First-principles data

crystal  space group  functional  remark  ΔH_mix relative to Ti2Nb4Ni9 (Cm) and Zr4Ti2Ni9 (Cm) [meV/atom]
triclinic Zr2Ti2Nb2Ni9  P1, No. 1  DFT-HSE06  doubtful: it includes the strain energy of another functional's geometry  11.30